Relaxed structures from a DFT study of interstitial C near the interface of amorphous HfO2 on amorphous InGaZn4O7

They can include metastable forms and reference structures, such as a clean host or a free molecule. Learned potentials proposed many of the starting structures, and made any amorphous part.

A periodic cell (CGa11Hf40In11O157Zn44, charge +4), relaxed in r2SCAN:
264
Lattice="11 0 0 0 11 0 0 0 26.5684" pbc="T T T"
O 5.034 2.562 0.077
O 4.381 8.596 0.201
O 3.026 6.415 0.572
O 0.219 7.165 0.556
In 1.315 2.593 0.744
O 6.83 8.776 0.693
Zn 10.936 10.853 0.846
Zn 2.328 8.229 0.904
O 9.712 9.361 0.867
O 1.696 9.978 0.951
Zn 7.411 6.879 1.051
Zn 3.255 0.05 1.405
Zn 6.085 1.593 1.431
O 1.363 4.519 1.417
O 6.077 5.407 1.42
In 7.98 10.259 1.591
O 10.767 1.544 1.938
Zn 4.263 5.827 1.895
O 5.111 10.841 1.888
Zn 5.425 8.851 2.048
O 2.526 1.673 2.205
Zn 10.266 7.841 2.168
O 7.853 1.155 2.371
O 8.792 4.004 2.63
Zn 6.818 4.229 2.722
O 8.53 7.11 2.674
Ga 9.23 2.255 2.761
O 3.743 7.957 2.857
O 5.756 2.606 3.215
Zn 1.572 5.043 3.209
O 6.963 9.573 3.419
O 3.639 4.967 3.48
Zn 0.909 1.675 3.562
In 3.689 2.621 3.65
O 0.331 6.502 3.643
O 10.317 9.098 3.888
In 9.046 5.624 4.022
Zn 5.67 10.877 4.012
C 3.616 8.383 4.068
O 1.643 3.318 4.297
O 2.397 8.797 4.448
O 3.91 0.563 4.546
O 9.848 1.825 4.511
Zn 8.255 8.685 4.498
O 7.068 4.849 4.631
Ga 0.561 7.97 4.705
Zn 10.063 10.883 4.681
O 4.605 8.532 4.814
O 1.066 0.289 5.055
Zn 6.454 3.077 5.094
Ga 3.95 5.056 5.297
Ga 2.751 10.516 5.511
O 4.502 3.238 5.593
O 8.335 7.17 5.665
Zn 0.898 4.485 5.757
O 9.966 4.93 5.778
O 8.779 10.256 6.005
Zn 9.45 3.042 6.054
O 2.362 5.628 6.104
Zn 6.777 6.105 6.143
O 5.905 10.966 6.173
Zn 4.574 1.485 6.544
O 4.958 5.912 6.548
O 0.28 7.973 6.517
Ga 0.954 1.395 6.578
O 7.627 2.386 6.601
Ga 7.593 0.425 6.818
Zn 5.217 9.145 6.84
O 0.328 3.035 6.96
O 3.231 9.442 6.998
O 2.701 0.931 7.059
In 9.557 6.597 7.279
Zn 10.182 9.614 7.368
O 10.765 0.469 7.622
Zn 1.891 7.924 7.708
Zn 3.465 5.557 7.778
O 7.556 5.378 7.92
O 6.167 8.324 8.276
O 5.113 2.131 8.374
In 6.685 3.528 8.417
Ga 2.631 10.597 8.518
O 7.545 0.273 8.635
Zn 0.576 3.923 8.742
O 10.691 5.64 8.698
O 9.34 8.398 8.665
O 1.203 9.431 8.778
O 3.192 7.107 8.925
O 2.523 4.271 8.999
Zn 3.316 2.537 9.293
Ga 0.145 1.016 9.363
In 6.705 6.472 9.538
Zn 5.707 0.636 9.557
O 1.994 1.028 9.636
O 4.146 10.34 9.621
Zn 4.54 8.385 9.679
O 10.561 2.67 9.817
In 7.644 9.391 9.775
O 5.255 4.953 9.918
In 10.844 9.042 10.33
O 10.001 10.993 10.337
O 7.351 3.138 10.403
Ga 10.299 5.997 10.449
Zn 8.296 1.372 10.463
In 3.221 5.641 10.566
O 8.433 6.133 10.796
O 6.196 8.07 10.819
O 6.885 0.071 11.039
O 4.095 2.153 11.042
O 0.56 7.22 10.979
Zn 5.568 3.454 11.358
O 8.948 8.932 11.463
In 3.39 0.068 11.574
Zn 8.477 4.304 11.615
O 3.746 7.387 11.629
O 10.493 4.627 11.685
Zn 10.783 2.674 11.779
O 1.579 9.987 11.866
Zn 2.021 8.132 12.124
O 2.402 4.717 12.23
O 9.103 1.644 12.32
Zn 9.439 10.685 12.273
Zn 2.779 2.721 12.457
Zn 8.328 7.415 12.495
Ga 5.209 8.043 12.602
O 4.807 9.846 12.6
Zn 6.474 10.852 12.937
O 1.044 1.903 12.976
Zn 0.588 5.492 13.095
O 5.159 4.053 13.167
O 6.585 7.033 13.348
O 3.743 1.008 13.461
O 8.225 4.136 13.526
O 1.472 7.173 13.687
Zn 1.076 10.929 13.704
O 6.59 1.653 13.817
O 9.601 6.678 13.815
Ga 8.319 2.317 13.905
Zn 3.522 5.002 13.854
Zn 6.531 5.111 13.937
O 10.26 9.991 13.861
O 7.236 9.595 14.247
Zn 10.78 8.135 14.302
O 2.972 3.183 14.47
O 10.965 4.301 14.625
O 4.564 8.154 14.599
Zn 4.127 10.293 14.589
Hf 4.854 2.23 14.725
O 2.246 9.752 14.848
Hf 1.131 2.703 15.032
O 9.394 1.549 15.189
Hf 9.309 5.284 15.315
Hf 2.617 7.733 15.361
Hf 8.804 10.322 15.378
O 3.084 5.772 15.545
Hf 6.573 7.848 15.489
O 1.018 0.851 15.61
O 7.298 5.898 15.573
O 4.806 0.665 16.013
O 5.12 3.784 16.053
O 0.683 7.919 16.095
O 8.525 8.329 16.086
O 8.238 3.761 16.204
O 7.593 0.46 16.538
O 10.304 9.978 16.632
O 1.848 3.304 16.847
Hf 1.369 10.253 16.857
O 5.436 6.549 16.998
O 5.91 9.09 16.956
O 9.847 5.999 17.112
O 2.958 8.731 17.138
Hf 8.795 2.071 17.215
Hf 3.401 4.625 17.214
Hf 6.636 4.702 17.355
Hf 10.162 7.998 17.448
Hf 5.899 0.04 17.657
O 2.003 0.65 18.097
O 10.292 3.476 18.073
Hf 4.525 7.896 18.158
O 10.194 0.992 18.304
O 7.294 2.841 18.319
O 3.045 6.223 18.43
Hf 0.952 2.246 18.529
O 4.947 4.242 18.522
O 0.441 9.299 18.621
O 7.734 5.807 18.753
O 8.82 8.611 18.918
O 4.769 9.842 18.948
O 7.529 0.225 19.009
O 5.153 1.446 19.215
O 2.373 3.763 19.232
Hf 9.629 5.075 19.177
O 0.305 6.725 19.316
Hf 9.394 10.562 19.562
O 5.644 7.347 19.821
Hf 4.239 3.165 20.086
Hf 1.869 5.617 20.132
Hf 7.698 7.563 20.224
Hf 7.247 1.934 20.287
O 8.683 3.576 20.402
Hf 1.103 8.739 20.392
O 0.666 1.907 20.525
Hf 4.412 10.905 20.563
O 2.447 10.251 20.661
O 10.977 4.592 20.763
O 2.711 7.487 20.802
O 9.008 1.062 20.861
O 9.025 6.323 20.942
O 10.891 10.266 21.05
O 5.944 3.349 21.126
O 3.399 1.615 21.189
O 3.613 4.896 21.267
O 8.382 9.446 21.3
O 6.224 0.45 21.44
Hf 10.055 2.672 21.551
Hf 4.747 7.258 21.674
O 4.832 9.332 21.817
Hf 1.657 0.702 21.9
O 6.797 7.812 22.13
O -0.001 7.872 22.074
O 1.437 5.786 22.372
Hf 10.257 5.812 22.457
Hf 6.723 9.89 22.582
O 7.881 2.432 22.74
O 1.703 2.999 22.844
O 5.739 5.798 22.782
Hf 9.991 9.797 22.882
O 10.862 1.032 22.993
Hf 6.552 3.962 22.983
Hf 2.921 4.442 23.141
O 1.488 9.671 23.076
O 10.321 3.851 23.232
O 8.302 5.364 23.436
O 3.678 7.42 23.389
Hf 1.644 7.616 23.41
O 8.309 10.752 23.616
O 4.644 3.364 23.677
O 2.55 0.82 23.843
O 8.901 8.161 23.818
Hf 7.193 6.955 24.088
O 5.708 0.562 24.329
Hf 0.473 2.428 24.454
O 0.068 6.645 24.517
O 6.039 8.775 24.453
Hf 7.769 1.415 24.618
O 2.6 5.659 24.775
Zn 9.097 4.085 24.931
O 10.754 9.673 24.866
Hf 4.08 1.841 24.958
O 7.129 3.469 25.008
Hf 1.797 10.368 25.075
O 9.511 2.053 25.166
O 2.192 8.339 25.283
O 5.719 6.081 25.385
Hf 4.057 7.143 25.4
O 2.382 2.969 25.465
Hf 9.912 8.001 25.654
O 10.973 4.057 25.779
O 8.331 6.771 25.916
Hf 5.628 10.087 25.92
O 3.709 0.022 25.966
O 0.793 0.949 25.978
Zn 5.89 4.301 26.273
Hf 1.168 5.595 26.264
O 7.196 0.342 26.418

A periodic cell (CGa11Hf40In11O157Zn44, charge +3, net moment 1 μB), relaxed in r2SCAN:
264
Lattice="11 0 0 0 11 0 0 0 26.5684" pbc="T T T"
O 4.384 8.723 0.149
O 0.141 7.276 0.62
O 2.968 6.518 0.676
In 1.302 2.597 0.792
Zn 2.04 8.238 0.887
O 6.734 9.13 0.872
O 9.598 9.518 0.861
Zn 10.907 10.92 0.881
O 1.695 10.063 1.014
Zn 7.273 7.203 1.095
O 6.102 5.656 1.303
O 1.256 4.54 1.386
Zn 3.221 0.183 1.52
Zn 5.716 2 1.534
In 7.937 10.693 1.553
O 10.639 1.629 1.927
Zn 5.13 9.148 1.943
Zn 4.248 5.618 1.958
O 7.549 1.714 2.211
Zn 10.075 8.024 2.213
O 5.042 0.107 2.322
O 2.443 1.763 2.358
O 5.021 3.617 2.504
O 8.807 4.262 2.612
Ga 9.13 2.487 2.724
Zn 6.797 4.476 2.702
O 8.325 7.31 2.786
Zn 1.134 5.111 3.152
O 4.812 7.696 3.192
O 3.103 5.415 3.56
O 7.742 10.416 3.633
Zn 0.769 1.641 3.653
In 3.455 3.114 3.708
O 10.988 6.545 3.709
O 10.28 9.219 3.872
Zn 5.967 0.269 4.135
In 8.959 5.731 4.14
O 1.446 3.433 4.313
Zn 8.082 8.627 4.344
O 9.769 1.896 4.427
C 5.193 7.852 4.397
Zn 9.506 10.946 4.498
O 7.012 4.845 4.631
O 2.182 8.259 4.585
Ga 0.324 8.041 4.792
O 5.901 8.825 4.776
O 4.863 2.069 4.898
Ga 2.982 6.598 4.938
O 1.385 0.315 5.029
Ga 2.799 10.017 5.128
O 4.801 7.006 5.318
Zn 6.201 3.341 5.458
O 8.183 7.186 5.674
Zn 0.855 4.501 5.872
O 9.928 4.936 5.884
Zn 9.461 3.029 6.075
O 6.055 0.06 6.173
Zn 6.634 6.005 6.252
O 8.916 10.483 6.259
O 2.214 5.829 6.42
Ga 1.16 1.281 6.6
O 0.057 7.898 6.598
Zn 4.596 1.297 6.684
O 7.682 2.491 6.743
Zn 5.5 9.28 6.819
O 3.492 9.595 6.82
O 0.349 2.896 6.925
O 5.339 4.556 6.902
Ga 7.665 0.591 6.968
In 9.439 6.597 7.337
O 2.822 1.152 7.416
Zn 10.189 9.574 7.401
O 0.23 0.197 7.748
Zn 3.684 5.14 7.659
O 7.673 5.482 8.005
Zn 1.582 7.276 7.975
O 6.279 8.263 8.226
O 5.21 1.994 8.436
In 6.58 3.597 8.439
Ga 2.652 10.406 8.43
Zn 0.641 3.867 8.697
O 10.93 5.728 8.669
O 7.593 0.254 8.754
O 9.371 8.367 8.76
O 3.391 6.793 8.858
O 1.474 9.017 8.862
O 2.59 4.074 8.957
Zn 3.308 2.276 9.207
Ga 0.265 0.925 9.447
Zn 4.579 8.281 9.36
In 6.768 6.417 9.638
O 4.195 10.192 9.558
Zn 5.692 0.555 9.658
O 10.697 2.602 9.796
In 7.683 9.337 9.804
O 2.058 0.715 9.852
O 5.359 4.865 10.008
Zn 8.264 1.326 10.449
O 7.393 3.109 10.406
Ga 10.36 5.936 10.433
In 10.954 8.991 10.371
O 10.066 10.912 10.359
In 3.316 5.45 10.529
O 8.505 6.109 10.833
O 6.071 8.01 10.767
O 4.133 2.049 11.014
O 0.585 7.136 11.053
O 6.898 10.981 11.111
Zn 5.613 3.315 11.384
O 8.955 8.879 11.495
In 3.338 10.938 11.518
Zn 8.486 4.254 11.617
O 10.485 4.556 11.669
Zn 10.812 2.622 11.767
O 1.569 9.784 11.925
O 3.747 6.918 12.034
O 2.325 4.556 12.136
Zn 2.1 7.952 12.165
O 9.113 1.616 12.294
Zn 9.408 10.644 12.258
Zn 2.804 2.613 12.413
Zn 8.365 7.379 12.536
Ga 5.209 7.946 12.523
O 4.734 9.72 12.569
O 1.052 1.809 12.97
Zn 6.383 10.793 12.962
Zn 0.582 5.441 13.077
O 5.167 4.008 13.162
O 3.768 0.931 13.438
O 6.59 7.03 13.357
O 8.223 4.114 13.538
Zn 3.501 5.059 13.682
Zn 1.058 10.863 13.695
O 6.579 1.626 13.789
O 1.428 7.108 13.766
Ga 8.31 2.285 13.873
Zn 6.52 5.093 13.932
O 9.607 6.652 13.851
O 10.227 9.973 13.871
Zn 10.783 8.125 14.318
O 7.183 9.589 14.283
O 2.987 3.171 14.418
O 10.957 4.26 14.623
Zn 4.103 10.251 14.591
Hf 4.843 2.22 14.694
O 4.551 8.195 14.717
O 2.211 9.726 14.87
Hf 1.155 2.679 14.985
O 9.364 1.536 15.184
Hf 9.309 5.257 15.323
Hf 2.61 7.711 15.399
Hf 8.772 10.327 15.368
O 3.123 5.749 15.466
Hf 6.539 7.848 15.495
O 1.009 0.851 15.62
O 7.29 5.894 15.572
O 4.789 0.667 16.017
O 5.136 3.762 16.051
O 0.673 7.952 16.147
O 8.508 8.335 16.087
O 8.229 3.76 16.22
O 7.559 0.478 16.524
O 10.268 10.004 16.632
O 1.863 3.297 16.811
Hf 1.341 10.258 16.86
O 5.423 6.555 17.005
O 5.927 9.092 17.004
Hf 3.412 4.621 17.139
O 9.84 6.017 17.116
Hf 8.769 2.063 17.217
O 2.931 8.751 17.18
Hf 6.624 4.718 17.345
Hf 10.117 8.031 17.442
Hf 5.881 0.061 17.651
O 1.996 0.652 18.104
O 10.293 3.504 18.073
Hf 4.516 7.925 18.156
O 10.199 1.026 18.293
O 7.292 2.888 18.332
O 3.013 6.223 18.357
Hf 0.959 2.268 18.496
O 4.93 4.273 18.505
O 0.357 9.368 18.651
O 7.721 5.852 18.756
O 8.769 8.657 18.907
O 7.547 0.303 18.987
O 4.758 9.869 18.961
O 5.125 1.482 19.197
O 2.36 3.783 19.205
Hf 9.626 5.103 19.156
O 0.314 6.804 19.324
Hf 9.4 10.597 19.557
O 5.612 7.375 19.83
Hf 4.217 3.203 20.064
Hf 1.888 5.662 20.066
Hf 7.671 7.578 20.188
Hf 7.252 1.999 20.287
O 8.688 3.642 20.393
Hf 1.087 8.765 20.381
O 0.686 1.956 20.513
Hf 4.396 10.959 20.553
O 10.993 4.65 20.736
O 2.737 7.531 20.731
O 2.441 10.276 20.673
O 9.022 1.125 20.847
O 9.028 6.377 20.921
O 5.923 3.415 21.095
O 10.914 10.331 21.058
O 3.386 1.654 21.198
O 3.564 4.929 21.245
O 8.415 9.519 21.292
O 6.222 0.508 21.399
Hf 10.078 2.732 21.516
Hf 4.714 7.374 21.683
Hf 1.647 0.734 21.891
O 4.817 9.416 21.851
O 6.799 7.905 22.097
O 10.994 7.943 22.078
O 1.416 5.881 22.389
Hf 10.25 5.878 22.425
Hf 6.758 9.97 22.54
O 7.834 2.523 22.687
O 5.741 5.893 22.706
O 1.712 3.077 22.878
Hf 6.512 4.063 22.944
Hf 9.987 9.893 22.877
O 10.863 1.106 22.985
Hf 2.889 4.555 23.131
O 1.484 9.726 23.115
O 10.308 3.914 23.19
O 8.318 5.492 23.441
O 3.636 7.447 23.431
Hf 1.595 7.689 23.458
O 4.614 3.481 23.641
O 8.305 10.87 23.575
O 8.901 8.28 23.809
O 2.529 0.857 23.855
Hf 7.174 7.068 24.06
O 5.657 0.665 24.263
O 6.117 8.919 24.406
Hf 0.447 2.506 24.461
Hf 7.735 1.535 24.568
O 0.02 6.75 24.565
O 2.537 5.706 24.839
Hf 4.044 1.944 24.898
Zn 9.075 4.171 24.878
O 10.747 9.782 24.882
O 7.126 3.6 24.957
O 9.486 2.128 25.13
Hf 1.787 10.451 25.112
O 5.663 6.197 25.28
O 2.144 8.41 25.338
O 2.317 3.009 25.502
Hf 3.978 7.18 25.486
O 10.903 4.163 25.724
Hf 9.85 8.145 25.668
Hf 5.636 10.209 25.825
O 0.755 1.007 26.001
O 8.198 7.051 25.951
O 3.724 0.17 26.067
O 7.187 0.455 26.301
Zn 5.94 4.46 26.267
Hf 1.077 5.665 26.276
O 5.03 2.706 26.461

A periodic cell (CGa11Hf40In11O157Zn44, charge +2), relaxed in r2SCAN:
264
Lattice="11 0 0 0 11 0 0 0 26.5684" pbc="T T T"
O 4.371 8.717 0.174
O 0.14 7.292 0.612
O 2.97 6.515 0.67
In 1.335 2.597 0.803
Zn 2.055 8.245 0.896
O 6.74 9.11 0.859
O 9.589 9.532 0.859
Zn 10.901 10.934 0.896
O 1.693 10.072 0.995
Zn 7.294 7.199 1.109
O 6.13 5.644 1.292
O 1.222 4.546 1.378
Zn 3.231 0.166 1.526
Zn 5.748 1.996 1.54
In 7.903 10.693 1.578
O 10.693 1.642 1.937
Zn 4.282 5.608 1.935
Zn 5.148 9.127 1.962
O 7.633 1.749 2.094
O 5.091 0.114 2.195
Zn 10.078 8.036 2.222
O 2.489 1.771 2.346
O 5.067 3.606 2.507
O 8.851 4.288 2.605
Ga 9.174 2.51 2.701
Zn 6.839 4.474 2.702
O 8.332 7.317 2.796
Zn 1.13 5.117 3.151
O 4.925 7.665 3.212
O 3.122 5.399 3.5
O 7.649 10.426 3.648
Zn 0.801 1.621 3.675
In 3.479 3.12 3.705
O 0.013 6.588 3.693
O 10.255 9.246 3.87
In 9.006 5.745 4.146
Zn 5.688 0.082 4.197
O 1.461 3.448 4.294
O 9.764 1.906 4.413
C 5.276 7.784 4.432
Zn 8.109 8.643 4.373
O 2.234 8.269 4.498
Zn 9.434 10.978 4.473
O 7.059 4.844 4.632
Ga 0.388 8.113 4.757
O 4.863 2.097 4.922
Ga 3.001 6.611 4.85
O 5.998 8.721 4.867
O 1.417 0.303 5.005
Ga 3.037 10.079 4.994
O 4.823 6.932 5.315
Zn 6.233 3.338 5.443
O 8.26 7.173 5.693
Zn 0.91 4.494 5.89
O 9.982 4.921 5.873
Zn 9.489 3.019 6.073
O 8.885 10.466 6.239
O 5.997 0.016 6.259
Zn 6.69 5.986 6.262
O 2.267 5.864 6.366
Ga 1.177 1.221 6.576
O 0.15 7.947 6.577
Zn 4.605 1.346 6.699
O 7.695 2.475 6.738
O 0.393 2.86 6.907
O 5.357 4.54 6.898
Zn 5.399 9.238 6.867
O 3.363 9.37 6.891
Ga 7.637 0.571 6.963
In 9.521 6.582 7.339
O 2.842 1.09 7.416
Zn 10.183 9.572 7.355
Zn 3.692 5.153 7.623
Zn 1.97 7.669 7.643
O 0.226 0.177 7.748
O 7.673 5.491 8.009
O 6.316 8.291 8.268
In 6.596 3.606 8.432
O 5.208 2.017 8.462
Ga 2.679 10.426 8.452
Zn 0.615 3.816 8.689
O 10.731 5.545 8.72
O 9.398 8.366 8.739
O 7.622 0.273 8.761
O 3.47 6.83 8.812
O 2.577 4.088 8.928
O 1.528 9.049 8.946
Zn 3.307 2.298 9.22
Zn 4.61 8.314 9.407
Ga 0.269 0.886 9.451
In 6.756 6.421 9.634
O 4.221 10.224 9.582
Zn 5.718 0.576 9.664
O 10.668 2.552 9.807
In 7.694 9.341 9.788
O 2.066 0.752 9.867
O 5.338 4.877 10.016
In 10.933 8.924 10.326
Zn 8.285 1.334 10.438
O 7.38 3.105 10.413
O 10.082 10.865 10.367
In 3.279 5.488 10.48
Ga 10.31 5.881 10.458
O 6.071 8.004 10.8
O 8.457 6.091 10.879
O 4.122 2.066 11.034
O 0.547 7.087 11.079
O 6.916 10.978 11.112
Zn 5.591 3.345 11.372
O 8.94 8.851 11.486
In 3.332 10.949 11.527
Zn 8.449 4.237 11.642
O 10.448 4.522 11.716
Zn 10.798 2.598 11.769
O 1.572 9.793 11.947
O 3.724 6.921 12.034
O 2.314 4.573 12.11
Zn 2.072 7.957 12.161
Zn 9.408 10.613 12.242
O 9.104 1.593 12.302
Zn 2.785 2.634 12.402
Zn 8.333 7.366 12.539
Ga 5.191 7.945 12.528
O 4.727 9.724 12.581
O 1.046 1.812 12.98
Zn 6.385 10.784 12.954
Zn 0.579 5.443 13.065
O 5.161 4.009 13.169
O 6.56 7.026 13.385
O 3.752 0.932 13.454
O 8.208 4.102 13.568
Zn 3.495 5.081 13.651
Zn 1.052 10.858 13.69
O 6.568 1.614 13.796
O 1.414 7.112 13.772
Ga 8.299 2.269 13.872
O 9.578 6.656 13.869
O 10.214 9.97 13.875
Zn 6.506 5.086 13.959
Zn 10.766 8.122 14.316
O 7.172 9.585 14.288
O 2.978 3.19 14.408
O 10.959 4.27 14.639
Zn 4.093 10.254 14.595
Hf 4.832 2.224 14.685
O 4.531 8.205 14.734
O 2.198 9.733 14.889
Hf 1.153 2.685 14.982
O 9.348 1.534 15.194
Hf 9.303 5.252 15.33
Hf 2.594 7.715 15.406
Hf 8.759 10.329 15.367
O 3.123 5.755 15.452
Hf 6.526 7.848 15.502
O 0.995 0.861 15.629
O 7.284 5.896 15.591
O 4.777 0.68 16.026
O 5.133 3.767 16.05
O 8.49 8.342 16.101
O 8.224 3.763 16.242
O 0.657 7.954 16.152
O 7.544 0.478 16.527
O 10.254 10.008 16.633
O 1.868 3.3 16.812
Hf 1.327 10.266 16.862
O 5.408 6.556 17.012
O 5.909 9.096 17.008
Hf 3.414 4.627 17.122
O 9.832 6.021 17.125
Hf 8.755 2.059 17.226
O 2.912 8.752 17.194
Hf 6.619 4.72 17.357
Hf 10.101 8.037 17.443
Hf 5.867 0.066 17.652
O 1.99 0.656 18.107
O 10.288 3.507 18.079
Hf 4.502 7.928 18.163
O 10.193 1.029 18.296
O 7.281 2.889 18.343
O 3 6.22 18.346
Hf 0.954 2.273 18.495
O 4.918 4.275 18.506
O 0.337 9.379 18.656
O 7.711 5.853 18.763
O 8.756 8.662 18.912
O 7.542 0.313 18.987
O 4.749 9.872 18.965
O 5.111 1.485 19.2
O 2.349 3.783 19.215
Hf 9.615 5.106 19.16
O 0.311 6.82 19.333
Hf 9.393 10.6 19.559
O 5.611 7.384 19.832
Hf 4.207 3.206 20.065
Hf 1.884 5.666 20.062
Hf 7.664 7.594 20.205
Hf 7.245 2.001 20.298
O 8.682 3.647 20.396
Hf 1.076 8.764 20.38
O 0.682 1.959 20.512
Hf 4.385 10.961 20.555
O 10.989 4.657 20.732
O 2.739 7.54 20.708
O 2.43 10.279 20.663
O 9.018 1.127 20.848
O 9.023 6.385 20.923
O 5.913 3.42 21.094
O 10.904 10.333 21.061
O 3.378 1.656 21.203
O 3.563 4.947 21.238
O 8.397 9.521 21.293
O 6.212 0.506 21.398
Hf 10.075 2.734 21.517
Hf 4.705 7.376 21.682
Hf 1.637 0.729 21.89
O 4.8 9.421 21.857
O 6.783 7.915 22.11
O 10.982 7.956 22.083
O 1.412 5.899 22.382
Hf 10.248 5.881 22.427
Hf 6.734 9.979 22.56
O 7.821 2.521 22.677
O 5.734 5.894 22.699
O 1.711 3.113 22.885
Hf 6.51 4.066 22.943
Hf 9.971 9.899 22.878
O 10.858 1.119 22.978
Hf 2.896 4.58 23.132
O 1.5 9.735 23.109
O 10.299 3.921 23.18
O 8.311 5.5 23.436
O 3.621 7.431 23.422
Hf 1.581 7.702 23.466
O 4.613 3.484 23.635
O 8.298 10.883 23.564
O 8.877 8.299 23.82
O 2.498 0.886 23.854
Hf 7.166 7.07 24.071
O 5.654 0.652 24.25
O 6.083 8.91 24.42
Hf 0.458 2.511 24.464
Hf 7.732 1.535 24.58
O 0.008 6.763 24.561
O 2.529 5.712 24.843
Hf 4.046 1.944 24.894
O 7.131 3.603 24.949
Zn 9.077 4.175 24.872
O 10.748 9.779 24.867
O 9.487 2.134 25.117
Hf 1.787 10.463 25.117
O 5.652 6.19 25.277
O 2.148 8.418 25.336
O 2.328 3.01 25.514
Hf 3.974 7.188 25.486
O 10.906 4.174 25.698
Hf 9.839 8.16 25.68
Hf 5.626 10.208 25.846
O 8.202 7.038 25.948
O 3.71 0.162 26.037
O 0.748 1.014 25.997
O 7.203 0.423 26.276
Zn 5.947 4.451 26.268
Hf 1.068 5.674 26.28
O 5.047 2.693 26.447
